Computed values

DD-r²SCANH run on ScAlN2 [P4/mmm], +2.4% biaxial strain in the (001) plane finished: calculated direct gap E_g,dir = 1.916 eV
r²SCAN0 run on CdPbSe2 [Pmc21] finished: calculated E_gap = 2.7 eV